Crystal; Symmetry; Theory; Result
L10 AuCu; P4/mmm; r2SCAN+SOC; "mean density of states in a window of roughly ±0.2 eV centred on EF 0.276 states/eV per atom; ⟨vF⟩ 9.613 10⁵ m/s"
monoclinic Sr2LuWO6; #12; PBEsol; mean density of states in a window of roughly ±0.2 eV centred on EF 0.332 states/eV per atom